DFT results

When BiAlO<sub>3</sub> in No. 12 is calculated with DFT-PBE, the E<sub>f</sub> is -1.9 eV per atom. When Nb<sub>2</sub>SC in No. 44 is calculated with DFT-PBEsol, the E<sub>f</sub> is -0.8 eV per atom. When Cd<sub>6</sub>SSe<sub>3</sub>Te<sub>2</sub> in No. 156 is calculated with DFT-PBEsol, the E<sub>f</sub> is -0.4 eV per atom. We ran DFT-PBEsol on Ag<sub>4</sub>TiS<sub>4</sub> in No. 121 and found that its E<sub>f</sub> is -0.5 eV per atom. We ran DFT-r2SCAN on Cs5NaSe3 in P-62m (remark: doubtful: it includes the strain energy of another functional's geometry) and found that its E<sub>f</sub> is -1.2 eV per atom. We ran SevenNet-l3i5 (machine-learned potential) on Ru4SiPb in P-6m2 and found that its E<sub>f</sub> is 0.3 eV per atom. When SrTi<sub>2</sub>ZrO<sub>6</sub> in No. 123 is calculated with DFT (LDA) (remark: doubtful: it includes the strain energy of another functional's geometry), the E<sub>f</sub> is -3.2 eV per atom. We ran MACE-MPA-0 (machine-learned potential) on WSeS in P-6m2 (remark: doubtful: it includes the strain energy of another functional's geometry) and found that its E<sub>f</sub> is -0.6 eV per atom. We ran vdW-DF on Sc<sub>3</sub>YIn<sub>2</sub>Ga<sub>3</sub>P<sub>9</sub> in No. 157 (remark: doubtful: it includes the strain energy of another functional's geometry) and found that its E<sub>f</sub> is -0.5 eV per atom. We ran DFT-PBE on Al<sub>7</sub>N<sub>2</sub>P<sub>3</sub>As<sub>2</sub> in No. 44 and found that its E<sub>f</sub> is -0.6 eV per atom. When HfZr<sub>2</sub>Ti<sub>3</sub>N<sub>6</sub> in No. 8 is calculated with DFT-r2SCAN, the E<sub>f</sub> is -1.9 eV per atom. When Fe<sub>2</sub>OSe in No. 166 is calculated with revPBE (remark: not the ground state), the E<sub>f</sub> is -0.3 eV per atom. When Li<sub>4</sub>Hg<sub>2</sub>SiGeO<sub>8</sub> in No. 6 is calculated with MACE-MPA-0 (machine-learned potential), the E<sub>f</sub> is -1.9 eV per atom. When Ga<sub>5</sub>AlP<sub>4</sub>As<sub>2</sub> in No. 156 is calculated with WC (remark: doubtful: it includes the strain energy of another functional's geometry), the E<sub>f</sub> is -0.2 eV per atom. We ran optB88-vdW on TiSi5C6 in P3m1 (remark: doubtful: it includes the strain energy of another functional's geometry) and found that its E<sub>f</sub> is -0.3 eV per atom. When BaPbTi<sub>2</sub>O<sub>6</sub> in No. 107 is calculated with DFT-PBE, the E<sub>f</sub> is -2.7 eV per atom.